Simulation summary

transition-state theory on ωB97M-V//r²SCAN+rVV10 run on amorphous HfO2 with 6.7 OH per 100 Å² of surface, reaction [C6H6N]* + ZrCl4 → Cl* + [C6H6N]ZrCl3 at a full inhibitor layer of aniline (bound by aniline + OH* → C6H6N* + H2O; 4.2 per nm²), 1.19 nm² cell, gas at 10 Pa (remark: not checked against measurements; one patch of a glass that a learned potential made; with estimated vibrations) finished: log10 of the rate constant from the adsorbed state in s⁻¹ at 250 °C = 1.3
transition-state theory on optB88-vdW//r²SCAN+rVV10 run on amorphous SiO2 with 4.1 OH per 100 Å² of surface, tricarbonyl(trimethylenemethane)ruthenium adsorbed on a full inhibitor layer of 1,3-diisopropylimidazol-2-ylidene (bound by IiPr + H* → C9H17N2*; 0.7 per nm²), 1.45 nm² cell (remark: not checked against measurements; one patch of a glass that a learned potential made; the slab has a lower form; with estimated vibrations) finished: Ea(molecular desorption, 250 °C) in the Arrhenius rate law = 0.76 eV, common logarithm of k_des in s⁻¹ for the molecularly adsorbed species leaving intact at 150 °C = 8.4, common logarithm of k_des in s⁻¹ for the molecularly adsorbed species leaving intact at 250 °C = 10.2, common logarithm of k_des in s⁻¹ for the molecularly adsorbed species leaving intact at 350 °C = 11.4
optB88-vdW//r²SCAN+rVV10 run on clean W(110), reaction MoCl5 → MoCl4* + Cl* at a full inhibitor layer of acetone (bound by acetone → C3H5O* + ½ H2; 4.7 per nm²), 1.48 nm² cell (remark: not checked against measurements; an unconfirmed saddle; the inhibitors move aside, over an unknown barrier) finished: ΔETS (vs. separated reactants) = -1.24 eV, shift of the transition-state energy by the inhibitor, inhibited less uninhibited surface, each at its best site = 4.75 eV
r²SCAN+rVV10 run on clean TiN(100) surface, HfCl4 adsorbed on a full inhibitor layer of trimethoxy(propyl)silane (bound by Si(nPr)(OMe)3 → SiC5H13O2* + CH3O*; 1.7 per nm²), less one molecule per cell,, 1.78 nm² cell (remark: not checked against measurements; its electronic state is in doubt) finished: adsorption energy of the intact molecule, negative when bound = -3.64 eV
transition-state theory on optB88-vdW//r²SCAN+rVV10 run on clean Cu(100), reaction [C4H9S]* + Ru(EtCp)2 → EtCp* + [C4H9S]Ru(EtCp) (Ru(EtCp)2 = bis(ethylcyclopentadienyl)ruthenium) at a full inhibitor layer of butanethiol (bound by BuSH → C4H9S* + ½ H2; 5.9 per nm²), 1.01 nm² cell, gas at 10 Pa (remark: not checked against measurements; a surface atom is drawn up, over an unknown barrier; an inhibitor lifts off the surface, over an unknown barrier; crowded by its periodic images; from a constrained structure, not a true saddle; the final products' energy is unknown; with estimated vibrations) finished: log10 of the site-normalized net reaction rate in s⁻¹ at 150 °C, with competing channels neglected = -42.6, log10 of the site-normalized net reaction rate in s⁻¹ at 250 °C, with competing channels neglected = -34.6, log10 of the site-normalized net reaction rate in s⁻¹ at 350 °C, with competing channels neglected = -29.1